Computed values

Formula, Symmetry, Case, Method, Remark, Result
cubic yttrium sesquioxide, -, "O_i-Si_Y, in its lowest form at each charge", HSE06, not checked against measurements, "transition level ε(−1/+1) measured from the VBM 1.81 eV; pressure coefficient of the (+1/-1) transition level relative to the valence band maximum 23 meV/GPa; pressure dependence of the (+1/-1) level depth below E_C, d(E_C − E_T)/dP 6 meV/GPa"
cleavage of AlI4* into AlI3* and I* on the Al/Cu-terminated (101) surface of θ-phase CuAl2, -, -, r2SCAN+rVV10//rev-vdW-DF2, the same calculation in rev-vdW-DF2 missed its lab check, activation energy from the adsorbed reactant 0.14 eV
monoclinic HfO2, P21/c, "interstitial H next to interstitial O, net spin 1 μB at charge -2 and 0 μB at charge -3, in a metastable form at charge -2", r2SCAN + one-dimensional multiphonon theory with HSE06 coupling, "one charge is never the lowest (negative U); the pair isn't bound at some charges; from an extrapolated curve; such values missed their lab check badly, and real capture can be far faster", "direct NMP electron capture cross section, 300 K, charge state -2 4.5e-19 cm²"
rhombohedral lanthanum aluminium oxide, "R-3c, rhombohedral", Gd_Al, HSE06, -, most positive stable charge 1 e; lower limit of the stable charge states 0.00 e
oxidative addition Ir(acac)(cod)(g) + CH3OH(g) → IrH(CH3O)(acac)(cod)(g), -, "acac: acetylacetonate, cod: 1,5-cyclooctadiene", ωB97M-V//ωB97X-D3(BJ), "this method missed its lab check on transition metals' reaction enthalpies; a species has a lower, rearranged form", heat of reaction ΔH at 298 K 29.7 kJ mol⁻¹; free enthalpy of reaction Δ_rG at 100 °C and 1 bar 91.6 kJ mol⁻¹; free enthalpy of reaction Δ_rG at 200 °C and 1 bar 108.7 kJ mol⁻¹; free enthalpy of reaction Δ_rG at 300 °C and 1 bar 125.6 kJ mol⁻¹; free enthalpy of reaction Δ_rG at 400 °C and 1 bar 142.4 kJ mol⁻¹
Ga2O3 with an amorphous structure, -, "O atom (bonded to 3 Ga; 3.72 Å from the defect) at an O vacancy (charge +2; the missing O was bonded to 3 Ga; nearest metals Ga at 1.9 Å, Ga at 1.9 Å, Ga at 2.0 Å, Ga at 3.1 Å and Ga at 3.2 Å)", HSE06 on r2SCAN geometries, such values missed their lab check; a learned potential made the glass, ¹⁷O QCC (C_Q) 4.31 MHz
"breaking of the Ge-O bond in a cluster model of GeO2, Ge(OGeH3)2(OH)-OGeH3, by HF with H3O⁺ participation in the aqueous phase", -, "3 further explicit waters, etchant at 1 mol/L, its parts already together, associative path", PBE0-D3(BJ)/SMD//B3LYP-D4, this method missed its lab check, "effective activation Gibbs energy at 25 °C (maximum rise above the lowest preceding minimum, reactants included) 35.8 kJ mol⁻¹; log10 of the pseudo-first-order Eyring rate constant per bond in s⁻¹ at 25 °C and 1 mol/L preassociated etchant 6.5"
Mg-Pt compound Mg3Pt, "P63cm, hexagonal", r2SCAN structure, PBEsol + Boltzmann transport with a constant mean free path, the same calculation in r2SCAN missed its lab check; may not be converged, 1/(e·abs(mean R_H)) at 295 K 13.0 ×10²² cm⁻³; Hall mobility μ_H at 295 K per nanometer of mean free path 0.351 cm2/V·s
gaseous IrI(CO), -, name: carbonyliodoiridium, binary-encounter-Bethe (BEB) theory on Hartree-Fock orbitals with an ωB97M-V threshold, not checked against measurements; a ground state's spin is unsure, total electron-impact ionization cross section Q_ion(10 eV) 0.438 Å²; total electron-impact ionization cross section Q_ion(12 eV) 1.50 Å²
amorphous indium-gallium oxide (1:5 In:Ga), -, "O atom (bonded to 3 Ga; 3.41 Å from the defect) at an O vacancy (charge +2; the missing O was bonded to 1 In and 2 Ga; nearest metals Ga at 2.1 Å, Ga at 2.4 Å, In at 2.5 Å, Ga at 3.6 Å and Ga at 3.6 Å)", HSE06 on r2SCAN geometries, such values missed their lab check; a learned potential made the glass; includes a lasting rearrangement of the glass, ¹⁷O QCC (C_Q) 5.73 MHz
reaction Al(CH3CH(CH2)CH3)2(acac)* → Al(CH3CH(CH2)CH3)2* + acac* on Al/Cu-terminated η2-CuAl(001) (axes b < c < a), -, acac: acetylacetonate, RPBE//rev-vdW-DF2, "only an estimate, as no saddle converged", "activation energy from the adsorbed reactant 1.44 eV; apparent activation barrier, referenced to the gas-phase reactant 1.28 eV"
amorphous indium-zinc oxide (1:2 In:Zn), -, "O atom (neighbours Zn at 2.00 Å (which has 3 O), Zn at 2.02 Å (4 O), In at 2.11 Å (4 O), In at 2.31 Å (6 O); 2.66 Å from the defect) at an O vacancy (charge 0; the missing O was bonded to 2 In and 2 Zn; nearest metals In at 1.8 Å, Zn at 1.8 Å, Zn at 2.5 Å, In at 2.7 Å and Zn at 3.1 Å), 1 eV broadening, energy scale calibrated to ZnO's measured peak", LAK with a full core hole on r2SCAN geometries, not checked against measurements; a learned potential made the glass, "peak absorption cross section at the oxygen K edge (1st peak out of 3) 1.03 Mb; O K-edge XANES peak height (absolute cross section, 2nd of 3 peaks) 0.51 Mb; photoabsorption cross-section σ at the 3rd of 3 O K-edge peaks 0.43 Mb"
SiH3 on F/Ir(211) at an F precoverage of 12.8 atoms/nm², -, 1.09 nm² cell, rev-vdW-DF2, "the layer rearranges into a higher form than its reference, and a lower one may exist; a pose with a barely broken bond is lower; an adsorbed state may be short-lived", nearest surface Ir distance from adsorbate Si 2.30 angstrom; nearest surface Ir distance from adsorbate H 1.66 angstrom; largest Si-H bond length inside the adsorbate 1.83 angstrom
"Si(111), with one H on each top Si atom", -, "surface Si atom (bonded to H and 2 Si, and to S of the adsorbate; 0.3 Å above the adsorbate-free surface's top heavy atom) beside adsorbed atomic S, coverage 0.87 per nm²", r2SCAN ΔSCF on r2SCAN+rVV10 geometries, "its lab check passed, but had no case like this; at best metastable, as a reacted form is lower; a bond of the surface opens", "Si 2p3/2 BE (vs. E_vac of the adsorbate-free surface, one-point calibration to experiment) 104.46 eV; E_B(Si 2p3/2) − E_B(substrate Si 2p3/2) 0.47 eV; Si 2p3/2 initial-state shift vs. the substrate line 0.10 eV; final-state contribution to the Si 2p3/2 core-level shift relative to the substrate peak 0.37 eV"
amorphous indium-gallium oxide (2:1 In:Ga), -, "O atom (bonded to 4 In at 2.16 to 2.34 Å), defect-free, quenched sample 8", HSE06 on r2SCAN geometries, such values missed their lab check; a learned potential made the glass, ¹⁷O QCC (C_Q) 1.61 MHz
ZnO (zinc monoxide), -, "N_O-In_Zn, charge 0, C3v symmetry, local vibrational mode: the highest of 2, mainly a stretch of In-N", RPBE at r2SCAN's lattice, "its lab check passed, but had no case like this", harmonic frequency ω 638 cm-1